First-principles data

Crystal  Symmetry  Case  Functional  Remark  Result  measured
monoclinic gallium oxide  -  W dopant on a Ga site, 6-fold O-coordinated Ga site, mean distance 2.00 Å, total magnetic moment 1 μB for q = +2 and 2 μB for q = +1  DFT (r2SCAN)  from an extrapolated curve; such values missed their lab check  E(q = +1, Req of q = +2) − E(q = +1, Req of q = +1) 0.92 eV; Huang-Rhys parameter for charge state +1, from the relaxed geometry of charge state +2 18  -
cobalt(0001) surface  P63/mmc  unreconstructed surface  DFT (PBEsol)  not checked against measurements  E_surf 2.52 J/m²  Co (phase not stated): mean surface energy 2.282 J/m² (high temperature, printed temperature unit doubtful)
the gas-phase reaction Al(N(CH3)2)(CH3)2 → Al(CH3N)(CH3)2 + CH3  -  -  optB88-vdW//PBE0-D3(BJ)  not checked against measurements  reaction enthalpy ΔrH at T = 298 K 347.0 kJ/mol  -
amorphous SiO2 with 4.1 OH per nm²  -  reaction Ru(chd)(CO)3 → Ru(chd)(CO)2* + CO (Ru(chd)(CO)3 = tricarbonyl(1,3-cyclohexadiene)ruthenium) at a full inhibitor layer of (dimethylamino)trimethylsilane (bound by SiMe3(NMe2) + H* → SiC3H9* + C2H7N; 2.8 per nm²), less one molecule per cell,, 1.45 nm² cell, gas at 10 Pa  transition-state theory on HSE06-D3(BJ)//r2SCAN+rVV10  not checked against measurements; a product has no bond to the surface, and might desorb; one patch of a glass that a learned potential made; the slab has a lower form; with estimated vibrations  log10 of the reverse rate constant in s⁻¹ at 250 °C 11.2; Arrhenius-form activation energy for release of the gaseous product from the surface at 250 °C 0.19 eV; log10 k_des (k_des in s⁻¹) for the gaseous product at 250 °C 11.6  -
reaction Cu(cyclo[CCHCHCHCH])* → Cu* + cyclo[CCHCHCHCH]* on Al-terminated θ-CuAl2(001)  -  -  harmonic transition-state theory on optB88-vdW//rev-vdW-DF2  the same calculation in rev-vdW-DF2 missed its lab check on barriers; the surface itself rearranges; the saddle has no imaginary mode on a rigid slab  log10 of the reverse rate constant in s⁻¹ at 300 °C, per site at unit coverages 10.6  -
CpH adsorbed on Ru/Si-terminated CsCl-type RuSi(110)  -  -  r2SCAN+rVV10//rev-vdW-DF2  the same calculation in rev-vdW-DF2 missed its lab check  ΔE_ads (negative for stable adsorption) -1.52 eV; formation energy with CH4(g) and H2(g) as reference states 5.24 eV  -
Ru(0001), with a quarter layer of O in hcp hollows (2×2)  -  surface Ru atom (bonded to O and 9 Ru, and to C of the adsorbate; 1.0 Å below the adsorbate-free surface's top heavy atom; one of 2 alike) beside reacted AlMe3 (split into C2H6Al (on O and Ru) and CH3 (on Ru)), coverage 0.99 per nm²  RPBE ΔSCF on r2SCAN+rVV10 geometries  its lab check passed, but had no case like this; other products may be lower  ruthenium 3d5/2 electron binding energy below the Fermi level after calibration against a single experimental peak 280.09 eV; Ru 3d5/2 relative binding energy (substrate line set to zero) 0.10 eV  -
additional O atom in a-Ta50Si20N30  -  in one cell, at the highest saddle of the easiest endless path, with nearby atoms Si 1.75, Ta 2.05, Ta 2.19, Ta 2.21 Å away, without zero-point energy  PBEsol on rescaled r2SCAN geometries  not checked against measurements; for H in metallic glasses such barriers are mostly above the measured ones; a learned potential made the glass  permeation activation energy EP per atom relative to O2 gas in its triplet state -1.18 eV; activation barrier for diffusion 2.18 eV  -
ZrO2:(Ge,Ti) in the polar Pca2₁ phase, on 3.12% and 3.12% of cation sites respectively  -  fully relaxed, one Zr30GeTiO64 special quasirandom structure (SQS), single-domain, x_1 along the long axis and x_3 along P, with P referenced to fluorite  r2SCAN+rVV10  not checked against measurements  elastic stiffness coefficient c44 (Voigt notation) 80 GPa; elastic stiffness coefficient c55 (Voigt notation) 71 GPa; elastic stiffness coefficient c66 (Voigt notation) 110 GPa  -
free-standing (111) slab of polar orthorhombic (Pca21) HfO2 with 5 cation layers  -  polarization along c, per 45 Å² cell: 3 H2O on each side, 1 H⁺ removed from the positive side and added to the negative side  one-shot HSE06 on r2SCAN+rVV10 orbitals and geometries  not checked against measurements  E_surf (mean of both faces, relative to the crystal and free H2O at 0 K) 0.07 J/m²; relative energy (references: bulk monoclinic P21/c and free H2O, 0 K) 91.9 meV per cation; bulk energy of the parent phase with respect to monoclinic P21/c bulk 71.9 meV per cation; reaction energy ΔE_rxn for H2O uptake (per cell, bare-film reference, negative if downhill) -7.206 eV  -
elementary step SiHF2* + * → SiHF* + F* on Ir(211)  -  -  RPBE//rev-vdW-DF2  -  energy barrier for the surface reaction from the adsorbed initial state 0.98 eV  -
amorphous multicomponent oxide with In, Ga and Zn cations in a mole ratio of 2:1:2  -  In atom (neighbours O at 2.09, 2.10, 2.12, 2.16 and 2.20 Å; nearest metal Zn at 3.01 Å; 4.8 Å from the defect) at an O vacancy (charge +1; the missing O was bonded to 2 Ga and 1 Zn; nearest metals Ga at 1.6 Å, Ga at 1.9 Å, Zn at 2.1 Å, Zn at 3.0 Å and In at 3.2 Å)  DFT (r2SCAN)  a learned potential made the glass; this form is never the stable one in HSE06  s contribution to the local spin moment in the PAW sphere 0.002 electrons; p-projected spin density integrated over the atomic PAW sphere 0.002 electrons; d component of the site-projected spin magnetisation (PAW sphere) 0.001 electrons  -
an isolated pair of neutral Pd and Ir atoms  -  lowest electronic state found, relative to the separate atoms  scalar-relativistic r2SCAN  not checked against measurements; lacks spin-orbit coupling, which matters here  interatomic potential energy U(r) at r = 1.1 Å 155.3 eV; interatomic potential energy U(r) at r = 1.2 Å 96.55 eV; interatomic potential energy U(r) at r = 1.3 Å 59.98 eV; interatomic potential energy U(r) at r = 1.4 Å 36.41 eV; interatomic potential energy U(r) at r = 1.5 Å 21.49 eV; interatomic potential energy U(r) at r = 1.6 Å 12.12 eV  -
the aqueous conversion of [In(C4H4O6)(H2O)4]⁺ (octahedral, singlet, ligand bound by 1 alcohol O and 1 carboxyl O, protonated at alcohol O and carboxyl O) to [In(C4H4O6)(H2O)3]⁺ (octahedral, singlet, ligand bound by 1 alcohol OH and 2 carboxyl O, protonated at alcohol O and coordinated alcohol O)  -  balanced by liquid water; ligand, in any protonation state: L-tartrate  PBE0-D3(BJ)/SMD//B3LYP-D4 with no outer waters  not checked against measurements  standard Gibbs energy difference (products − reactants) at 25 °C -0.5 kJ/mol  -
Cl-adsorbed Mo(100) (θ = 20.2 Cl/nm², initially adsorbate-free surface)  -  removal of one surface atom as MoCl4(g), simulation cell with a 0.79 nm² cross-section parallel to the surface  RPBE//r2SCAN+rVV10  not checked against measurements; a rebuilt layer, which a real surface needn't reach; an upper bound; its electronic state is in doubt; r2SCAN+rVV10's magnetism here may be an artefact  removal energy at the easiest site found, with any ligands taken from the surface -0.19 eV  -
amorphous Si3N4 with 4.3 NH2 and 4.3 NH per nm²  -  reaction N-H* + TiBr4 → N-TiBr3* + HBr, 1.16 nm² cell  ωB97M-V//r2SCAN+rVV10  r2SCAN+rVV10 missed its lab check on barriers; includes a surface proton's move; its edge-sharing tetrahedra may be unusually reactive; one patch of a glass that a learned potential made; the saddle may be that of another motion; the slab has a lower form  surface reaction barrier starting from the adsorbed state 1.49 eV  -
gaseous Si(OtBu)3  -  name: tris(tert-butoxo)silicon  ωB97M-V without VV10//ωB97X-D3(BJ)  -  molecular dipole moment 0.12 D  -
wurtzite-type CoO(0001) surface with a bridging OH coverage of 5.7 nm⁻² (model of the native oxide of Co)  -  HfCl4 adsorbed on a full inhibitor layer of acetic acid (bound by AcOH + OH* → C2H3O2* + H2O; 5.7 per nm²), cell footprint 1.40 nm²  HSE06-D3(BJ)//r2SCAN+rVV10  not checked against measurements; includes a rearrangement of the surface  molecular adsorption energy (negative if bound) -0.56 eV  -
NiCp(NO) adsorbed on Si-terminated NiSi2(111)  -  -  detailed balance with unit sticking on optB88-vdW//rev-vdW-DF2  the same calculation in rev-vdW-DF2 missed its lab check on binding energies  log₁₀ of the desorption rate coefficient in s⁻¹ at 200 °C -0.5; log₁₀ of the desorption rate coefficient in s⁻¹ at 300 °C 2.6; log₁₀ of the desorption rate coefficient in s⁻¹ at 400 °C 4.7  -
gas-phase dissociation SiMe2(OEt) → SiMe(OEt) + CH3  -  -  PBE0-D3(BJ)//ωB97X-D3(BJ)  not checked against measurements  D_0 2.33 eV  -
tetragonal (P42/nmc) ZrO2 doped with 6.25 at.% Si (cation basis)  -  epitaxially strained to the (111) plane of the polar phase at 0% biaxial strain, in its own lowest-energy orientation, single Zr30Si2O64 SQS  HSE06 on r2SCAN+rVV10 geometries  not checked against measurements  calculated band-gap energy (counting any defect levels) 5.77 eV  -
unimolecular gas-phase decomposition of GeF(NH2)2 to GeF(NH2) + NH2  -  -  CCSD(T)//ωB97X-D3(BJ)  not checked against measurements  D_0 1.36 eV  -
gaseous CH2C(NH2)NH2  -  partial pressure 10 Pa in 100 Pa of N2  unimolecular rate theory on PBE0-D3(BJ)  the same calculation in ωB97M-V missed its lab check on main-group rates; faster routes may be missing  lg(k_upper / s⁻¹) at 100 °C, one-step unimolecular decomposition, sum over channels -31.5; lg(k_upper / s⁻¹) at 200 °C, one-step unimolecular decomposition, sum over channels -21.2; lg(k_upper / s⁻¹) at 300 °C, one-step unimolecular decomposition, sum over channels -14.5; lg(k_upper / s⁻¹) at 400 °C, one-step unimolecular decomposition, sum over channels -9.7; temperature giving an upper bound of 0.01 s⁻¹ on the total first-order rate constant for one-step unimolecular decomposition 670 °C  -
splitting of the Si–Br bond in SiH2(SiH3)–Br (a cluster mimicking Si after halogen-based etching) on reaction with HF under aqueous conditions  -  3 extra explicit H2O, [etchant] = 1 M, associative pathway  r2SCAN-D4/SMD//B3LYP-D4  this method missed its lab check; rough, as its top isn't a saddle  largest free energy barrier at 25 °C measured from the reactants or any preceding minimum 32.6 kJ/mol; log10 of the pseudo-first-order Eyring rate constant per bond in s⁻¹ at 25 °C and 1 mol/L etchant 7.1  -
4H-silicon carbide  -  B interstitial defect, 4H polytype, charge +3, C3v symmetry, local vibrational mode: the 2nd highest of 2, 2-fold degenerate, in a phonon gap  DFT (r2SCAN)  its lab check passed, but had no case like this  Δω_harm (¹¹B→¹⁰B at defect B) 8.1 cm-1  -
AlH(CH3)Cl adspecies on the Al termination of Al3Ti(110)  -  -  rev-vdW-DF2  some starts fell apart, so it may be short-lived  aluminum–chlorine bond length in the adsorbate 2.39 Å; aluminum–hydrogen bond length in the adsorbate 1.83 Å  -
pristine TiN(100)  -  hexafluoroacetylacetone (enol) adsorbed, cell footprint 1.16 nm²  RPBE//r2SCAN+rVV10  not checked against measurements  molecular adsorption energy (negative if bound) -0.98 eV  -
PF dissociation step (PF* → F* + P*) on IrSi(011) with Si termination in the b < a < c setting  -  -  RPBE//rev-vdW-DF2  not checked against measurements  reaction energy for separately adsorbed reactants and products -0.89 eV  -
Si vacancy near the interface of SiO2 on 4H-SiC(11-20)  -  0.7 Å into the 4H-SiC from interface 2, at a site bonded to 3 C + 1 O, Fermi level at the VBM of 4H-SiC, against Si  HISS  one site in one model; the defect moves or rebonds away from this site; probably a metastable form; not checked against measurements  formation energy of the defect with charge q = -1 7.55 eV  -
pristine RuAl(110)  -  surface Ru atom (bonded to 6 Al and 4 Ru, and to 2 C of the adsorbate; 0.1 Å above the adsorbate-free surface's top heavy atom; one of 2 alike) beside intact adsorbed HfCp(NMe2)3, surface concentration Γ = 1.00 nm⁻²  r2SCAN on r2SCAN+rVV10 geometries  partly dissociated, with a bond stretched by over 18%; at best metastable, as a reacted form is lower  Bader atomic charge q(Ru) in the electronic ground state -1.52 e; Q_Bader of Ru (final state, incl. core-hole charge) -1.43 e  -
indium- and gadolinium-codoped wurtzite AlN, with 4.17% and 4.17% of cation sites occupied, respectively  -  zero external stress, random alloy modelled by one Al44In2Gd2N48 SQS  r2SCAN+rVV10  -  cell volume per cation 21.69 Å3; ratio of the c to the a lattice parameter 1.597; ⟨u⟩ 0.3825  -
dimerized Si(100) (2×1) with a monolayer of H, one on each dimer atom  -  C atom (in C4H9O; bonded to 2 H, O and C) of reacted butanal (turned into C4H9O (with H from the slab, on Si)), surface concentration Γ = 0.85 nm⁻²  HSE06 ΔSCF on r2SCAN+rVV10 geometries  not checked against measurements; other products may be lower  core-level C 1s binding-energy shift (relative to C bonded to H, O and C in gaseous butanal) -3.05 eV  -